First-principles data

Q: What does DD-PBE0 on HSE06 geometries give for a defect pair of a substitutional Hf impurity at the Al site and a substitutional Zr impurity at the Al site in w-AlN (charge 0, spin 1, about Cs symmetry, nucleus: N with 3 Al at 1.89 to 1.90 Å, 1 Hf at 2.10 Å and 1 Zr at 2.79 Å, 2.79 Å from the atom with the most spin) (remark: the ground state is unsure)?
A: The a_iso(¹⁴N) is 0.50 MHz, the ¹⁴N anisotropic hyperfine constant b (A∥ = a + 2b) is -0.69 MHz, the quadrupolar coupling constant CQ for nitrogen-14 is -1.09 MHz and the spin density integrated over the atom's Voronoi cell is 0.086 electrons.